First-principles data

Formula & Space group & System & lab value & Method & Remark & Result \\
\hline
ZnPtO$_{2}$ & P4$_{2}$/mmc & temperature: 300 & - & Boltzmann equation in PET-MAD, on a structure that the potential relaxed and DFT didn't & - & average κ$_{L}$ at 300 K (MLIP, BTE) 30.22 W/mK; MLIP-BTE lattice thermal conductivity κ$_{L}$ in the best-conducting direction at 300 K 37.59 W/mK; smallest principal value of the MLIP-based BTE lattice thermal conductivity tensor at 300 K 15.47 W/mK; MLIP-based Boltzmann-transport lattice thermal conductivity anisotropy (highest/lowest direction) at 300 K 2.43; average isotopically pure lattice thermal conductivity at 300 K (BTE, machine-learning potential) 31.58 W/mK; average phonon linewidth-to-frequency ratio at 300 K from the Boltzmann transport equation with a machine-learned interatomic potential 0.48 % \\
BaFe$_{3}$PtSb$_{12}$ & R$\bar{3}$ & temperature: 300, grain: 50 & - & Boltzmann equation in PET-MAD, on a structure that the potential relaxed and DFT didn't & - & average κ$_{L}$ at 300 K (MLIP, BTE) 7.42 W/mK; MLIP-BTE lattice thermal conductivity κ$_{L}$ in the best-conducting direction at 300 K 7.48 W/mK; smallest principal value of the MLIP-based BTE lattice thermal conductivity tensor at 300 K 7.39 W/mK; MLIP-based Boltzmann-transport lattice thermal conductivity anisotropy (highest/lowest direction) at 300 K 1.01; average isotopically pure lattice thermal conductivity at 300 K (BTE, machine-learning potential) 7.46 W/mK; average phonon linewidth-to-frequency ratio at 300 K from the Boltzmann transport equation with a machine-learned interatomic potential 0.69 % \\
AgInSi2As4 & I-4 & temperature: 300, grain: 50 & - & Boltzmann equation in PET-MAD, on a structure that the potential relaxed and DFT didn't & - & average κ$_{L}$ at 300 K (MLIP, BTE) 4.50 W/mK; MLIP-BTE lattice thermal conductivity κ$_{L}$ in the best-conducting direction at 300 K 4.81 W/mK; smallest principal value of the MLIP-based BTE lattice thermal conductivity tensor at 300 K 3.88 W/mK; MLIP-based Boltzmann-transport lattice thermal conductivity anisotropy (highest/lowest direction) at 300 K 1.24; average isotopically pure lattice thermal conductivity at 300 K (BTE, machine-learning potential) 4.52 W/mK; average phonon linewidth-to-frequency ratio at 300 K from the Boltzmann transport equation with a machine-learned interatomic potential 1.31 % \\
SrAl$_{2}$GeO$_{6}$ & R$\bar{3}$ & temperature: 300 & - & Boltzmann equation in PET-MAD, on a structure that the potential relaxed and DFT didn't & - & average κ$_{L}$ at 300 K (MLIP, BTE) 9.74 W/mK; MLIP-BTE lattice thermal conductivity κ$_{L}$ in the best-conducting direction at 300 K 11.17 W/mK; smallest principal value of the MLIP-based BTE lattice thermal conductivity tensor at 300 K 6.87 W/mK; MLIP-based Boltzmann-transport lattice thermal conductivity anisotropy (highest/lowest direction) at 300 K 1.63; average isotopically pure lattice thermal conductivity at 300 K (BTE, machine-learning potential) 9.86 W/mK; average phonon linewidth-to-frequency ratio at 300 K from the Boltzmann transport equation with a machine-learned interatomic potential 1.36 % \\
Ca$_{3}$Fe$_{2}$N$_{4}$ & C2/c & temperature: 300 & - & Boltzmann equation in PET-OMat, on a structure that the potential relaxed and DFT didn't & - & average κ$_{L}$ at 300 K (MLIP, BTE) 4.83 W/mK; MLIP-BTE lattice thermal conductivity κ$_{L}$ in the best-conducting direction at 300 K 5.25 W/mK; smallest principal value of the MLIP-based BTE lattice thermal conductivity tensor at 300 K 4.30 W/mK; MLIP-based Boltzmann-transport lattice thermal conductivity anisotropy (highest/lowest direction) at 300 K 1.22; average isotopically pure lattice thermal conductivity at 300 K (BTE, machine-learning potential) 4.85 W/mK; average phonon linewidth-to-frequency ratio at 300 K from the Boltzmann transport equation with a machine-learned interatomic potential 2.40 % \\
PtIr$_{2}$TeSe$_{5}$ & Pnma & temperature: 300 & - & Boltzmann equation in PET-MAD, on a structure that the potential relaxed and DFT didn't & - & average κ$_{L}$ at 300 K (MLIP, BTE) 12.08 W/mK; average isotopically pure lattice thermal conductivity at 300 K (BTE, machine-learning potential) 12.43 W/mK; average phonon linewidth-to-frequency ratio at 300 K from the Boltzmann transport equation with a machine-learned interatomic potential 0.36 %; coherence fraction κ$_{C}$/κ$_{L}$ at 300 K (MLIP, BTE) 1.39 %; four-phonon scattering fraction for heat-carrying phonons at 300 K (BTE, MLIP) 3.8 %; κ-weighted median phonon MFP (MLIP, BTE, 300 K) 67.8 nm \\
CsInSb$_{4}$ & Pnma & temperature: 300 & - & Boltzmann equation in PET-MAD, on a structure that the potential relaxed and DFT didn't & - & average κ$_{L}$ at 300 K (MLIP, BTE) 1.08 W/mK; MLIP-BTE lattice thermal conductivity κ$_{L}$ in the best-conducting direction at 300 K 2.17 W/mK; smallest principal value of the MLIP-based BTE lattice thermal conductivity tensor at 300 K 0.53 W/mK; MLIP-based Boltzmann-transport lattice thermal conductivity anisotropy (highest/lowest direction) at 300 K 4.11; average isotopically pure lattice thermal conductivity at 300 K (BTE, machine-learning potential) 1.09 W/mK; average phonon linewidth-to-frequency ratio at 300 K from the Boltzmann transport equation with a machine-learned interatomic potential 1.34 % \\
Ba$_{3}$Lu$_{2}$Mg$_{2}$Zn$_{3}$O$_{11}$ & F$\bar{4}$3m & temperature: 300 & - & Boltzmann equation in PET-MAD, on a structure that the potential relaxed and DFT didn't & - & average κ$_{L}$ at 300 K (MLIP, BTE) 1.95 W/mK; MLIP-BTE lattice thermal conductivity κ$_{L}$ in the best-conducting direction at 300 K 1.95 W/mK; smallest principal value of the MLIP-based BTE lattice thermal conductivity tensor at 300 K 1.95 W/mK; MLIP-based Boltzmann-transport lattice thermal conductivity anisotropy (highest/lowest direction) at 300 K 1.00; average isotopically pure lattice thermal conductivity at 300 K (BTE, machine-learning potential) 1.95 W/mK; average phonon linewidth-to-frequency ratio at 300 K from the Boltzmann transport equation with a machine-learned interatomic potential 3.26 % \\
ZnBe2Te3 & Imm2 & temperature: 300 & - & Boltzmann equation in PET-MAD, on a structure that the potential relaxed and DFT didn't & - & average κ$_{L}$ at 300 K (MLIP, BTE) 22.12 W/mK; MLIP-BTE lattice thermal conductivity κ$_{L}$ in the best-conducting direction at 300 K 24.42 W/mK; smallest principal value of the MLIP-based BTE lattice thermal conductivity tensor at 300 K 19.95 W/mK; MLIP-based Boltzmann-transport lattice thermal conductivity anisotropy (highest/lowest direction) at 300 K 1.22; average isotopically pure lattice thermal conductivity at 300 K (BTE, machine-learning potential) 24.19 W/mK; average phonon linewidth-to-frequency ratio at 300 K from the Boltzmann transport equation with a machine-learned interatomic potential 0.59 % \\
PbCoSiO4 & P63 & temperature: 300 & - & Boltzmann equation in PET-OMat, on a structure that the potential relaxed and DFT didn't & - & average κ$_{L}$ at 300 K (MLIP, BTE) 0.59 W/mK; MLIP-BTE lattice thermal conductivity κ$_{L}$ in the best-conducting direction at 300 K 0.68 W/mK; smallest principal value of the MLIP-based BTE lattice thermal conductivity tensor at 300 K 0.54 W/mK; MLIP-based Boltzmann-transport lattice thermal conductivity anisotropy (highest/lowest direction) at 300 K 1.25; average isotopically pure lattice thermal conductivity at 300 K (BTE, machine-learning potential) 0.59 W/mK; average phonon linewidth-to-frequency ratio at 300 K from the Boltzmann transport equation with a machine-learned interatomic potential 7.79 % \\
Y$_{2}$Hf$_{3}$N$_{6}$ & C2/m & temperature: 300 & - & Boltzmann equation in PET-OMAD, on a structure that the potential relaxed and DFT didn't & - & average κ$_{L}$ at 300 K (MLIP, BTE) 2.49 W/mK; MLIP-BTE lattice thermal conductivity κ$_{L}$ in the best-conducting direction at 300 K 2.85 W/mK; smallest principal value of the MLIP-based BTE lattice thermal conductivity tensor at 300 K 2.25 W/mK; MLIP-based Boltzmann-transport lattice thermal conductivity anisotropy (highest/lowest direction) at 300 K 1.27; average isotopically pure lattice thermal conductivity at 300 K (BTE, machine-learning potential) 2.49 W/mK; average phonon linewidth-to-frequency ratio at 300 K from the Boltzmann transport equation with a machine-learned interatomic potential 4.41 % \\
TlBiTeSe & R3m & temperature: 300 & - & Boltzmann equation in PET-MAD, on a structure that the potential relaxed and DFT didn't & - & average κ$_{L}$ at 300 K (MLIP, BTE) 0.91 W/mK; MLIP-BTE lattice thermal conductivity κ$_{L}$ in the best-conducting direction at 300 K 1.00 W/mK; smallest principal value of the MLIP-based BTE lattice thermal conductivity tensor at 300 K 0.72 W/mK; MLIP-based Boltzmann-transport lattice thermal conductivity anisotropy (highest/lowest direction) at 300 K 1.39; average isotopically pure lattice thermal conductivity at 300 K (BTE, machine-learning potential) 0.91 W/mK; average phonon linewidth-to-frequency ratio at 300 K from the Boltzmann transport equation with a machine-learned interatomic potential 6.76 % \\
ordered IrSb$_{1.5}$As$_{1.5}$ & R$\bar{3}$ & temperature: 300, grain: 50 & - & Boltzmann equation in PET-MAD, on a structure that the potential relaxed and DFT didn't & - & average κ$_{L}$ at 300 K (MLIP, BTE) 13.63 W/mK; MLIP-BTE lattice thermal conductivity κ$_{L}$ in the best-conducting direction at 300 K 14.43 W/mK; smallest principal value of the MLIP-based BTE lattice thermal conductivity tensor at 300 K 13.23 W/mK; MLIP-based Boltzmann-transport lattice thermal conductivity anisotropy (highest/lowest direction) at 300 K 1.09; average isotopically pure lattice thermal conductivity at 300 K (BTE, machine-learning potential) 13.69 W/mK; average phonon linewidth-to-frequency ratio at 300 K from the Boltzmann transport equation with a machine-learned interatomic potential 0.33 % \\
Hf$_{6}$O$_{6}$N$_{6}$Te & R$\bar{3}$ & temperature: 300 & - & Boltzmann equation in PET-MAD, on a structure that the potential relaxed and DFT didn't & - & average κ$_{L}$ at 300 K (MLIP, BTE) 7.08 W/mK; MLIP-BTE lattice thermal conductivity κ$_{L}$ in the best-conducting direction at 300 K 7.27 W/mK; smallest principal value of the MLIP-based BTE lattice thermal conductivity tensor at 300 K 6.99 W/mK; MLIP-based Boltzmann-transport lattice thermal conductivity anisotropy (highest/lowest direction) at 300 K 1.04; average isotopically pure lattice thermal conductivity at 300 K (BTE, machine-learning potential) 7.10 W/mK; average phonon linewidth-to-frequency ratio at 300 K from the Boltzmann transport equation with a machine-learned interatomic potential 2.02 % \\
ordered ZnSe$_{0.8}$S$_{0.2}$ & I$\bar{4}$m2 & temperature: 300 & - & Boltzmann equation in PET-MAD, on a structure that the potential relaxed and DFT didn't & - & average κ$_{L}$ at 300 K (MLIP, BTE) 15.45 W/mK; MLIP-BTE lattice thermal conductivity κ$_{L}$ in the best-conducting direction at 300 K 16.70 W/mK; smallest principal value of the MLIP-based BTE lattice thermal conductivity tensor at 300 K 12.96 W/mK; MLIP-based Boltzmann-transport lattice thermal conductivity anisotropy (highest/lowest direction) at 300 K 1.29; average isotopically pure lattice thermal conductivity at 300 K (BTE, machine-learning potential) 16.21 W/mK; average phonon linewidth-to-frequency ratio at 300 K from the Boltzmann transport equation with a machine-learned interatomic potential 1.12 % \\
ZnAlBiTe & R3m & temperature: 300 & - & Boltzmann equation in PET-MAD, on a structure that the potential relaxed and DFT didn't & - & average κ$_{L}$ at 300 K (MLIP, BTE) 12.83 W/mK; MLIP-BTE lattice thermal conductivity κ$_{L}$ in the best-conducting direction at 300 K 13.05 W/mK; smallest principal value of the MLIP-based BTE lattice thermal conductivity tensor at 300 K 12.39 W/mK; MLIP-based Boltzmann-transport lattice thermal conductivity anisotropy (highest/lowest direction) at 300 K 1.05; average isotopically pure lattice thermal conductivity at 300 K (BTE, machine-learning potential) 13.03 W/mK; average phonon linewidth-to-frequency ratio at 300 K from the Boltzmann transport equation with a machine-learned interatomic potential 0.76 % \\
magnesium orthogermanate & Pnma & temperature: 300 & - & Boltzmann equation in PET-MAD, on a structure that the potential relaxed and DFT didn't & - & average κ$_{L}$ at 300 K (MLIP, BTE) 8.03 W/mK; MLIP-BTE lattice thermal conductivity κ$_{L}$ in the best-conducting direction at 300 K 10.47 W/mK; smallest principal value of the MLIP-based BTE lattice thermal conductivity tensor at 300 K 4.75 W/mK; MLIP-based Boltzmann-transport lattice thermal conductivity anisotropy (highest/lowest direction) at 300 K 2.21; average isotopically pure lattice thermal conductivity at 300 K (BTE, machine-learning potential) 8.20 W/mK; average phonon linewidth-to-frequency ratio at 300 K from the Boltzmann transport equation with a machine-learned interatomic potential 1.64 % \\
Mg$_{2}$SnAs$_{2}$Se & I$\bar{4}$m2 & temperature: 300 & - & Boltzmann equation in PET-MAD, on a structure that the potential relaxed and DFT didn't & - & average κ$_{L}$ at 300 K (MLIP, BTE) 15.05 W/mK; MLIP-BTE lattice thermal conductivity κ$_{L}$ in the best-conducting direction at 300 K 17.88 W/mK; smallest principal value of the MLIP-based BTE lattice thermal conductivity tensor at 300 K 9.38 W/mK; MLIP-based Boltzmann-transport lattice thermal conductivity anisotropy (highest/lowest direction) at 300 K 1.91; average isotopically pure lattice thermal conductivity at 300 K (BTE, machine-learning potential) 15.77 W/mK; average phonon linewidth-to-frequency ratio at 300 K from the Boltzmann transport equation with a machine-learned interatomic potential 0.61 % \\
BaSc$_{2}$Te$_{4}$ & P2/m & temperature: 300 & - & Boltzmann equation in PET-MAD, on a structure that the potential relaxed and DFT didn't & - & average κ$_{L}$ at 300 K (MLIP, BTE) 2.16 W/mK; MLIP-BTE lattice thermal conductivity κ$_{L}$ in the best-conducting direction at 300 K 2.76 W/mK; smallest principal value of the MLIP-based BTE lattice thermal conductivity tensor at 300 K 1.40 W/mK; MLIP-based Boltzmann-transport lattice thermal conductivity anisotropy (highest/lowest direction) at 300 K 1.96; average isotopically pure lattice thermal conductivity at 300 K (BTE, machine-learning potential) 2.18 W/mK; average phonon linewidth-to-frequency ratio at 300 K from the Boltzmann transport equation with a machine-learned interatomic potential 2.00 % \\
HfCuAl & F$\bar{4}$3m & temperature: 300 & - & Boltzmann equation in PET-MAD, on a structure that the potential relaxed and DFT didn't & - & average κ$_{L}$ at 300 K (MLIP, BTE) 16.61 W/mK; MLIP-BTE lattice thermal conductivity κ$_{L}$ in the best-conducting direction at 300 K 16.61 W/mK; smallest principal value of the MLIP-based BTE lattice thermal conductivity tensor at 300 K 16.61 W/mK; MLIP-based Boltzmann-transport lattice thermal conductivity anisotropy (highest/lowest direction) at 300 K 1.00; average isotopically pure lattice thermal conductivity at 300 K (BTE, machine-learning potential) 17.28 W/mK; average phonon linewidth-to-frequency ratio at 300 K from the Boltzmann transport equation with a machine-learned interatomic potential 1.04 % \\
Y3ScO6 & R-3 & temperature: 300 & - & Boltzmann equation in PET-MAD, on a structure that the potential relaxed and DFT didn't & - & average κ$_{L}$ at 300 K (MLIP, BTE) 12.20 W/mK; MLIP-BTE lattice thermal conductivity κ$_{L}$ in the best-conducting direction at 300 K 12.52 W/mK; smallest principal value of the MLIP-based BTE lattice thermal conductivity tensor at 300 K 11.56 W/mK; MLIP-based Boltzmann-transport lattice thermal conductivity anisotropy (highest/lowest direction) at 300 K 1.08; average isotopically pure lattice thermal conductivity at 300 K (BTE, machine-learning potential) 12.20 W/mK; average phonon linewidth-to-frequency ratio at 300 K from the Boltzmann transport equation with a machine-learned interatomic potential 1.40 % \\
CaBe$_{2}$P$_{2}$ & P$\bar{3}$m1 & temperature: 300 & - & Boltzmann equation in PET-MAD, on a structure that the potential relaxed and DFT didn't & - & average κ$_{L}$ at 300 K (MLIP, BTE) 22.77 W/mK; MLIP-BTE lattice thermal conductivity κ$_{L}$ in the best-conducting direction at 300 K 25.39 W/mK; smallest principal value of the MLIP-based BTE lattice thermal conductivity tensor at 300 K 17.52 W/mK; MLIP-based Boltzmann-transport lattice thermal conductivity anisotropy (highest/lowest direction) at 300 K 1.45; average isotopically pure lattice thermal conductivity at 300 K (BTE, machine-learning potential) 23.52 W/mK; average phonon linewidth-to-frequency ratio at 300 K from the Boltzmann transport equation with a machine-learned interatomic potential 0.65 % \\
ZnIn$_{2}$GeN$_{4}$ & Pmn2$_{1}$ & temperature: 300, grain: 20 & - & Boltzmann equation in PET-MAD, on a structure that the potential relaxed and DFT didn't & - & average κ$_{L}$ at 300 K (MLIP, BTE) 34.58 W/mK; MLIP-BTE lattice thermal conductivity κ$_{L}$ in the best-conducting direction at 300 K 36.22 W/mK; smallest principal value of the MLIP-based BTE lattice thermal conductivity tensor at 300 K 32.61 W/mK; MLIP-based Boltzmann-transport lattice thermal conductivity anisotropy (highest/lowest direction) at 300 K 1.11; average isotopically pure lattice thermal conductivity at 300 K (BTE, machine-learning potential) 35.57 W/mK; average phonon linewidth-to-frequency ratio at 300 K from the Boltzmann transport equation with a machine-learned interatomic potential 0.71 % \\
SiPS & Pnma & temperature: 300 & - & Boltzmann equation in PET-MAD, on a structure that the potential relaxed and DFT didn't & - & average κ$_{L}$ at 300 K (MLIP, BTE) 19.96 W/mK; MLIP-BTE lattice thermal conductivity κ$_{L}$ in the best-conducting direction at 300 K 43.93 W/mK; smallest principal value of the MLIP-based BTE lattice thermal conductivity tensor at 300 K 6.31 W/mK; MLIP-based Boltzmann-transport lattice thermal conductivity anisotropy (highest/lowest direction) at 300 K 6.96; average isotopically pure lattice thermal conductivity at 300 K (BTE, machine-learning potential) 20.35 W/mK; average phonon linewidth-to-frequency ratio at 300 K from the Boltzmann transport equation with a machine-learned interatomic potential 0.51 % \\
diiron trioxide & Imm2 & temperature: 300 & Fe2O3 (haematite, R-3c): thermal conductivity = 11.3 W/(m K) (polycrystal, 298 K); Fe2O3 (hematite, R-3c): thermal conductivity = 14.7 W/(m K) (in the basal plane, 298 K) & Boltzmann equation in PET-OMat, on a structure that the potential relaxed and DFT didn't & without scattering by spins & average κ$_{L}$ at 300 K (MLIP, BTE) 4.38 W/mK; MLIP-BTE lattice thermal conductivity κ$_{L}$ in the best-conducting direction at 300 K 5.36 W/mK; smallest principal value of the MLIP-based BTE lattice thermal conductivity tensor at 300 K 3.81 W/mK; MLIP-based Boltzmann-transport lattice thermal conductivity anisotropy (highest/lowest direction) at 300 K 1.41; average isotopically pure lattice thermal conductivity at 300 K (BTE, machine-learning potential) 4.39 W/mK; phonon thermal conductivity along a at 300 K from the BTE with MLIP force constants 5.36 W/mK \\
LaZnAlC$_{2}$ & P3m1 & temperature: 300 & - & Boltzmann equation in PET-MAD, on a structure that the potential relaxed and DFT didn't & - & average κ$_{L}$ at 300 K (MLIP, BTE) 9.77 W/mK; MLIP-BTE lattice thermal conductivity κ$_{L}$ in the best-conducting direction at 300 K 10.55 W/mK; smallest principal value of the MLIP-based BTE lattice thermal conductivity tensor at 300 K 8.23 W/mK; MLIP-based Boltzmann-transport lattice thermal conductivity anisotropy (highest/lowest direction) at 300 K 1.28; average isotopically pure lattice thermal conductivity at 300 K (BTE, machine-learning potential) 10.02 W/mK; average phonon linewidth-to-frequency ratio at 300 K from the Boltzmann transport equation with a machine-learned interatomic potential 1.57 % \\
CaCu2O4 & I41/a & temperature: 300 & - & Boltzmann equation in PET-MAD, on a structure that the potential relaxed and DFT didn't & - & average κ$_{L}$ at 300 K (MLIP, BTE) 13.79 W/mK; MLIP-BTE lattice thermal conductivity κ$_{L}$ in the best-conducting direction at 300 K 15.51 W/mK; smallest principal value of the MLIP-based BTE lattice thermal conductivity tensor at 300 K 12.93 W/mK; MLIP-based Boltzmann-transport lattice thermal conductivity anisotropy (highest/lowest direction) at 300 K 1.20; average isotopically pure lattice thermal conductivity at 300 K (BTE, machine-learning potential) 13.95 W/mK; average phonon linewidth-to-frequency ratio at 300 K from the Boltzmann transport equation with a machine-learned interatomic potential 1.12 % \\
MgGeN2 & I-42d & temperature: 300 & - & Boltzmann equation in PET-MAD, on a structure that the potential relaxed and DFT didn't & - & average κ$_{L}$ at 300 K (MLIP, BTE) 62.34 W/mK; MLIP-BTE lattice thermal conductivity κ$_{L}$ in the best-conducting direction at 300 K 64.19 W/mK; smallest principal value of the MLIP-based BTE lattice thermal conductivity tensor at 300 K 61.41 W/mK; MLIP-based Boltzmann-transport lattice thermal conductivity anisotropy (highest/lowest direction) at 300 K 1.05; average isotopically pure lattice thermal conductivity at 300 K (BTE, machine-learning potential) 69.92 W/mK; average phonon linewidth-to-frequency ratio at 300 K from the Boltzmann transport equation with a machine-learned interatomic potential 0.36 % \\
cubic aluminium nitride & F$\bar{4}$3m & temperature: 300, grain: 20 & AlN (P63mc): thermal conductivity = 170 W/(m K) (manufacturer's data) & Boltzmann equation in PET-MAD, on a structure that the potential relaxed and DFT didn't & - & average κ$_{L}$ at 300 K (MLIP, BTE) 289.11 W/mK; MLIP-BTE lattice thermal conductivity κ$_{L}$ in the best-conducting direction at 300 K 289.11 W/mK; smallest principal value of the MLIP-based BTE lattice thermal conductivity tensor at 300 K 289.11 W/mK; MLIP-based Boltzmann-transport lattice thermal conductivity anisotropy (highest/lowest direction) at 300 K 1.00; average isotopically pure lattice thermal conductivity at 300 K (BTE, machine-learning potential) 289.47 W/mK; average phonon linewidth-to-frequency ratio at 300 K from the Boltzmann transport equation with a machine-learned interatomic potential 0.18 % \\
KBa$_{2}$CaHf$_{3}$TaO$_{12}$ & P1 & temperature: 300 & - & Boltzmann equation in PET-MAD, on a structure that the potential relaxed and DFT didn't & - & average κ$_{L}$ at 300 K (MLIP, BTE) 2.26 W/mK; MLIP-BTE lattice thermal conductivity κ$_{L}$ in the best-conducting direction at 300 K 2.39 W/mK; smallest principal value of the MLIP-based BTE lattice thermal conductivity tensor at 300 K 2.12 W/mK; MLIP-based Boltzmann-transport lattice thermal conductivity anisotropy (highest/lowest direction) at 300 K 1.13; average isotopically pure lattice thermal conductivity at 300 K (BTE, machine-learning potential) 2.26 W/mK; coherence fraction κ$_{C}$/κ$_{L}$ at 300 K (MLIP, BTE) 36.20 % \\
RbBaCuO$_{2}$ & Cmce & temperature: 300 & - & Boltzmann equation in PET-MAD, on a structure that the potential relaxed and DFT didn't & - & average κ$_{L}$ at 300 K (MLIP, BTE) 1.86 W/mK; MLIP-BTE lattice thermal conductivity κ$_{L}$ in the best-conducting direction at 300 K 2.01 W/mK; smallest principal value of the MLIP-based BTE lattice thermal conductivity tensor at 300 K 1.59 W/mK; MLIP-based Boltzmann-transport lattice thermal conductivity anisotropy (highest/lowest direction) at 300 K 1.26; average isotopically pure lattice thermal conductivity at 300 K (BTE, machine-learning potential) 1.87 W/mK; average phonon linewidth-to-frequency ratio at 300 K from the Boltzmann transport equation with a machine-learned interatomic potential 5.08 % \\
La$_{3}$Al$_{5}$O$_{12}$ garnet & - & temperature: 300 & - & Boltzmann equation in PET-MAD, on a structure that the potential relaxed and DFT didn't & - & average κ$_{L}$ at 300 K (MLIP, BTE) 7.91 W/mK; MLIP-BTE lattice thermal conductivity κ$_{L}$ in the best-conducting direction at 300 K 7.91 W/mK; smallest principal value of the MLIP-based BTE lattice thermal conductivity tensor at 300 K 7.91 W/mK; MLIP-based Boltzmann-transport lattice thermal conductivity anisotropy (highest/lowest direction) at 300 K 1.00; average isotopically pure lattice thermal conductivity at 300 K (BTE, machine-learning potential) 7.91 W/mK; average phonon linewidth-to-frequency ratio at 300 K from the Boltzmann transport equation with a machine-learned interatomic potential 1.43 % \\